Calculated properties

compound & symmetry & system & method & remark & result & experimental value \\
\hline
CoAl$_{6}$ & C2/m, #12 & - & DFT-PBE & - & shortest distance between two atoms 2.525 Å & - \\
AlGaNP & Pmn2$_{1}$, #31 & - & DFT-PBEsol & - & mean distance from Al to its nearest neighbour 1.894 Å & - \\
Ni4SiGe3 & P21/m & - & PET-OMat-S (machine-learned potential) & - & volume 13.3 Å³ per atom & - \\
(001)-oriented rock salt SrO surface & - & 10.4-Å-thick slab & DFT-PBE & - & theoretical band gap 2.39 eV & bulk SrO (rock-salt, Fm-3m): band gap = 5.9 eV \\
(010)-oriented Ba$_{2}$LaTaO$_{6}$ surface & C2/m, #12 & 9.2-Å-thick slab & DFT-PBE & - & electron affinity 2.97 eV & - \\
(100)-oriented Hf$_{2}$Al$_{3}$ surface & Fdd2, #43 & 4.7-Å-thick slab & DFT-r2SCAN & - & work function 4.41 eV & - \\
beta-Ge$_{3}$N$_{4}$ & P6$_{3}$/m, #176 & neutral Ge vacancy ($\mathrm{V_{Ge}}$), 28-atom simulation cell & DFT-PBEsol & - & mean outward shift of the defect site's first shell of neighbours 0.021 Å; largest shift of a host atom 0.236 Å & - \\
(11-20)-oriented InBP$_{2}$ surface & R3m, #160 & 5.5-Å-thick slab & PET-MAD-S 1.6 (machine-learned potential) & - & surface energy 0.33 J/m² & - \\
ordered Hf$_{0.5}$Zr$_{0.5}$GeO$_{4}$ & P2, #3 & - & DFT-r2SCAN & doubtful: it includes the strain energy of another functional's geometry & energy of formation -2.72 eV per atom & - \\
(010)-oriented ordered Mg$_{0.25}$Zn$_{0.75}$O surface & Cm, #8 & 6.6-Å-thick slab & DFT-PBE & - & electron affinity 4.14 eV & - \\
SrMgHfTiO6 & Pmm2 & - & DFT-PBEsol & - & mean distance from Mg to its 12 nearest neighbours 2.705 Å & - \\
MAX-phase Ti$_{2}$AlN & - & neutral N vacancy ($\mathrm{V_{N}}$), 32-atom simulation cell, with respect to the elemental phases & PET-MAD-S 1.6 (machine-learned potential) & - & defect formation energy 5.11 eV & - \\
(110)-oriented CsCl-type AgCd surface & - & 9.4-Å-thick slab & PW91 & doubtful & density of states within about 0.2 eV of the Fermi level 0.307 states/eV per atom & - \\
CdZrNi$_{2}$In & Cmmm, #65 & - & DFT (LDA) & - & density of states within about 0.4 eV of the Fermi level 0.616 states/eV per atom & - \\
LaYTa$_{2}$O$_{8}$ & C2, #5 & - & MACE-MPA-0 (machine-learned potential) & - & volume 13.3 Å³ per atom & - \\
AgCd$_{2}$AlTe$_{4}$ & Pmm2, #25 & neutral interstitial Al ($\mathrm{Al_{i}}$), 32-atom simulation cell & DFT-PBEsol & - & density of states within about 0.4 eV of the Fermi level 0.118 states/eV per atom & - \\
(10-10)-oriented CuH surface & P6$_{3}$mc, #186 & 4.9-Å-thick slab & DFT-PBEsol & - & work function 4.22 eV & - \\
Al3P2As & Imm2 & (100) surface, 3.9 Å film & DFT-PBEsol & - & electron affinity 3.82 eV & - \\
(110)-oriented SnSeS surface & Imma, #74 & 5.4-Å-thick slab & PBE+D3(BJ) & doubtful: it includes the strain energy of another functional's geometry & surface energy 0.45 J/m² & - \\
Ti$_{3}$AlC$_{2}$ MAX phase & - & - & DFT-PBE & - & density of states within about 0.4 eV of the Fermi level 0.323 states/eV per atom & - \\
(110)-oriented W surface & Im-3m, #229 & 11.3-Å-thick slab & spline MEAM (force field) & - & surface energy 2.92 J/m² & W (Im-3m): mean surface energy = 2.9 J/m² (crystal-vapour) \\
(11-20)-oriented ordered Mg$_{0.5}$Zn$_{0.5}$Se surface & R3m, #160 & 4.1-Å-thick slab & DFT (LDA) & doubtful: it includes the strain energy of another functional's geometry & surface energy 0.44 J/m² & - \\
SrPbNb2O6 & Fm-3m & - & DFT (LDA) & doubtful: it includes the strain energy of another functional's geometry & energy of mixing from PbNbO3 and SrNbO3 in the Pm-3m structure -0.021 meV/atom & - \\
wurtzite ZnTe & P63mc & (10-10) surface, 3.7 Å film & HSE06@PBE & - & electron affinity 2.79 eV & ZnTe (cubic, F-43m): electron affinity = 3.5 eV \\
Al$_{2}$InAs$_{2}$Sb & I-4m2, #119 & - & SevenNet-l3i5 (machine-learned potential) & - & volume 27.9 Å³ per atom & - \\
In$_{5}$GaP$_{6}$ & Pm, #6 & - & DFT (LDA) & - & lattice constant a 7.058 Å; lattice constant b 4.071 Å; lattice constant c 9.982 Å; density 4.803 g/cm³; mean distance to the nearest neighbour 2.461 Å; β of the conventional cell 90.06 ° & - \\
(10-10)-oriented AgRhO$_{2}$ surface & P6$_{3}$/mmc, #194 & 7.9-Å-thick slab & DFT-PBEsol & - & surface energy 1.15 J/m² & - \\
(100)-oriented Co$_{2}$ZrSi$_{2}$ surface & I4/mmm, #139 & 3.7-Å-thick slab & rev-vdW-DF2 & - & density of states within about 0.2 eV of the Fermi level 0.887 states/eV per atom & - \\
β-Si$_{3}$N$_{4}$ & - & neutral Si vacancy ($\mathrm{V_{Si}}$), silicon-rich, 28 atoms/cell & PET-OMat-S (machine-learned potential) & - & defect formation energy 11.24 eV & - \\
YInN$_{2}$ & P4/mmm, #123 & - & RPBE & doubtful & density of states within about 0.2 eV of the Fermi level 0.018 states/eV per atom & - \\
In$_{5}$AlN$_{6}$ & P3m1, #156 & neutral interstitial Al ($\mathrm{Al_{i}}$), 36-atom simulation cell & DFT-PBEsol & - & largest shift of a host atom 1.925 Å & - \\
ordered Ga$_{0.25}$Al$_{0.75}$N & C222, #21 & neutral Al vacancy ($\mathrm{V_{Al}}$) (site 2 of 2), biaxial ε$_{∥}$ = -2.4% in (110) ({100} in cubic indices), 32 atoms/cell, μ$_{i}$ from the pure elements & MACE-MPA-0 (machine-learned potential) & doubtful: the cell, or its vacuum, may be too small for this result & defect formation energy 8.24 eV & - \\